Calculated properties

[r2SCAN] Zn4SnS5 in R-3m, no. 166: density of states within about 0.2 eV of the Fermi energy = 0.111 states/eV per atom